DFT results

* CoPtCu2 (100) surface [I4/mmm], slab thickness = 5.5 Å: AM05 work function 4.68 eV
* Zr4FeAg [P4/mcc]: AM05 density of states within about 0.4 eV of the Fermi level 1.222 states/eV per atom
* CaTaN2 (10-10) surface [R-3m], slab thickness = 9.1 Å: HSE06 work function 3.88 eV
* HfNbInC (11-20) surface [P-3m1], slab thickness = 6.4 Å: HSE06 (remark: doubtful: it includes the strain energy of another functional's geometry) surface energy 2.33 J/m2
* In2AlGaSSe3 [Pm]: LDA hole mass (harmonic mean over directions) 0.275 m_e
* alpha′-Ag3In [Pm-3m], Pt_In center, substituted fraction x = 1/8: r2SCAN+rVV10+SOC density of states within about 0.4 eV of the Fermi level 0.288 states/eV per atom
* stibnite antimony trisulfide [Pnma], Se_Sb center (5-fold site), substituted fraction x = 1/16: rVV10 substitution energy 2.02 eV
* X1-LSO, Cu_Si center, substituted fraction x = 1/4: PBEsol substitution energy 9.54 eV
* Ni5GeSi [P4/mmm], In_Ge center, substituted fraction x = 1/4: r2SCAN+SOC density of states within about 0.4 eV of the Fermi level 0.593 states/eV per atom
* LaHf2Ir2 [I4/mmm]: PBEsol density of states within about 0.4 eV of the Fermi level 0.782 states/eV per atom
* K4Li2AsSb [Amm2]: PET-OMat-S (machine-learned potential) volume 33.7 Å³/atom
* silver thiophosphate (Ag3PS4) [Pmn21], I_S center (site 2 of 3), substituted fraction x = 1/16: LDA (remark: doubtful: it includes the strain energy of another functional's geometry) substitution energy 0.81 eV
* Y3Cu2Ga9 [C2/m], Sn_Ga center (6-fold site), substituted fraction x = 1/18: LDA (remark: doubtful: it includes the strain energy of another functional's geometry) substitution energy 0.47 eV
* iridium trioxide (IrO3) [R-3c]: r2SCAN+D3(BJ)-ATM volume 10.6 Å³/atom
* V5Cr4Zn [P4/mmm]: r2SCAN density of states within about 0.2 eV of the Fermi level 0.838 states/eV per atom
* U2CrN3 (010) surface [Immm], slab thickness = 7.4 Å: LDA net moment 0.47 μB/atom
* potassium chromium disulfide (KCrS2) [R3m]: HSE06 computed widest gap near the Fermi level 2.470 eV, computed gap between filled and empty levels 2.470 eV, largest spin moment on one atom 3.037 μB; vs lab value: KCrS2 (R-3m): ordered moment 3.04 μB (for Cr, powder neutron diffraction)
* OsO2Cl2 [Fmmm]: rev-vdW-DF2 (remark: doubtful: it relaxed to a cell whose proportions differ from the given one's by over 8%) volume 19.1 Å³/atom
* Co3In2O8 [C2/m]: PBEsol longitudinal speed of sound in a polycrystal 6.561 km/s, transverse speed of sound in a polycrystal 3.242 km/s, elastic Debye temperature 497.0 K
* MgZn4O5 [Immm], Cd_Zn center (site 1 of 2), substituted fraction x = 1/20: GW (G0W0 from HSE06) computed widest gap near the Fermi level 3.553 eV, computed gap between filled and empty levels 3.553 eV; vs lab value: Zn0.8Mg0.2O (alloy, wurtzite, P63mc): optical gap 3.75 eV (film, 300 K, nominal composition, Mg fraction 0.1725 by EDX, Tauc plot of absorption)
* FeCoAs4 [P2/m], neutral As vacancy (next to 1 As, 2 Co and 1 Fe), 24-atom cell: PBEsol (remark: doubtful: the average over energy may be far from the value at the Fermi level itself, and can even change the other way) density of states within about 0.4 eV of the Fermi level 0.444 states/eV per atom
* AlB2N3 [Pm], V_N (q = 0) center (site 2 of 6), vs. pure elements, 48 atoms/cell: HSE06 defect formation energy 5.45 eV
* wolframite indium tantalate, P_O center (next to 1 In and 2 Ta), doped with 3.12% phosphorus: N12 (remark: doubtful) computed widest gap near the Fermi level 1.060 eV
* BaAl2Si2 [I4/mmm]: HSE06 density of states within about 0.4 eV of the Fermi level 0.209 states/eV per atom
* NaCuCd4In2S8 [Amm2]: HSE06 (remark: doubtful: it includes the strain energy of another functional's geometry) energy of mixing from NaCd2InS4 and CuCd2InS4 in the Fmm2 structure 12.92 meV/atom
* Hf4Pt3Au [Pm], Hg_Au center, substituted fraction x = 1/4: r2SCAN lattice constant a 5.467 Å, lattice constant b 4.376 Å, lattice constant c 6.374 Å, mean distance from the doped site to its 11 nearest neighbours 2.982 Å, change in volume per atom 0.560 %
* Ta2NbAl9 [I4/mmm]: MVS density of states within about 0.4 eV of the Fermi level 0.152 states/eV per atom
* VWGe4 [C2/m], (110) surface, 12.2 Å film: r2SCAN density of states within about 0.2 eV of the Fermi level 0.524 states/eV per atom
* alpha″-Fe8N (101) surface, slab thickness = 8.3 Å: r2SCAN density of states within about 0.2 eV of the Fermi level 0.577 states/eV per atom, spin polarisation near the Fermi level -50.12 %, largest spin moment on one atom 3.091 μB
* CdHg3Te4 [Pmn21]: r2SCAN lattice constant a 9.287 Å, lattice constant b 8.033 Å, lattice constant c 7.625 Å, density 7.149 g/cm³, mean distance to the nearest neighbour 2.844 Å, mean distance from Cd to its 4 nearest neighbours 2.843 Å
* Li2PbGeCl6 [R3], Sb_Ge center, substituted fraction x = 1/4: r2SCAN substitution energy 1.68 eV
* K5F4Cl [R-3m], neutral K vacancy (site 2 of 3), 40-atom cell, from the pure elements: HSE06 (remark: doubtful: it includes the strain energy of another functional's geometry) defect formation energy 5.57 eV